crystal  case  theory  defect formation energy [eV]
zinc-blende ZnPo  neutral polonium vacancy, supercell of 32 atoms, under polonium-rich conditions  PBEsol  2.64